LDA predicts that tetragonal FeRuPt₄Ni₄ (#99) has a near-Fermi-level density of states (DOS, window half-width ≈ 0.2 eV) of 1.477 states/eV per atom, a spin polarization ratio near the Fermi energy of -32.46 % and a maximum atom-resolved spin moment of 2.682 Bohr magnetons.
PBEsol gives orthorhombic Nb₅Ag (#65) (-1.6% [001] uniaxial strain) a V/N of 17 Å³/atom.
PET-MAD-S 1.6 (machine-learned potential) predicts that triclinic MgCdHg₂Se₄ (#2) (-1.2% equibiaxial strain in (010)) has a ΔE vs. the undeformed cell of 0.941 meV atom⁻¹ and a mean in-plane stress (negative in compression) of -0.474 GPa.
BLYP predicts that monoclinic Ca₂IrGaO₆ (#12) (+1.5% equibiaxial strain in (010)) has a near-Fermi-level density of states (DOS, window half-width ≈ 0.2 eV) of 0.521 states/eV per atom, a spin polarization ratio near the Fermi energy of -45.03 % and a maximum atom-resolved spin moment of 0.910 Bohr magnetons.
PBEsol+DMFT gives rhombohedral BaNiBr₆ (#166) a largest persistent d-electron local moment in the paramagnet of 0.071 Bohr magnetons and a max. d-shell μ_inst of 1.064 Bohr magnetons.
HSE06 gives Ag4MnNiGe2S8 (Amm2) a magnetic moment per atom of 0.4 μB/atom.
r2SCAN gives tetragonal IrPt (#141) a near-Fermi-level density of states (DOS, window half-width ≈ 0.2 eV) of 1.093 states/eV per atom, a mean carrier speed at the Fermi energy of 4.613 10⁵ m/s, a Hill shear modulus of 146.0 GPa, an E_Hill of 380.9 GPa, a C11 of 483.4 GPa and a C12 of 249.6 GPa.
vdW-DF3-opt1 gives rhombohedral InSbSe₂ (#166) a heat of formation of -0.3 eV atom⁻¹.
r2SCAN gives triclinic SrCaSnGeSe₄ (#2) (remark: doubtful) a harmonic average of the effective mass of holes over crystal directions of 0.603 m_e.
vdW-DF-C09 gives TaMoNiAl (F-43m) a near-Fermi-level density of states (DOS, window half-width ≈ 0.2 eV) of 0.480 states/eV per atom, a mean carrier speed at the Fermi energy of 2.388 10⁵ m/s, a Hill shear modulus of 77.48 GPa, an E_Hill of 207.0 GPa, a C11 of 301.6 GPa and a C12 of 164.1 GPa.
revTPSS predicts that orthorhombic palladium monosilicide has a calculated Eg of 0.0 eV. Experiment gives it a band gap of 0 eV (B31, a metal, no gap).
MACE-MPA-0 (machine-learned potential) gives tetragonal La₂BiAs (#123) a Hill shear modulus of 35.11 GPa, an E_Hill of 86.10 GPa, a C11 of 98.64 GPa, a C12 of 46.11 GPa, a C13 of 14.07 GPa and a C33 of 125.9 GPa.